Compound & System & Functional & Remark & Stable charge with the Fermi level at the VBM of 4H-SiC [e] & Stable charge with the Fermi level at the CBM of 4H-SiC [e] \\
\hline
Si on C's site near the interface of nitrided SiO2 on the polar faces of 4H-SiC & 5.8 Å into the 4H-SiC from interface 2, the C face, (000-1), of 4H-SiC against nitrided SiO2, at a site bonded to 4 Si & HISS & one site in one model; shallow levels aren't counted & 1 & 0.00 \\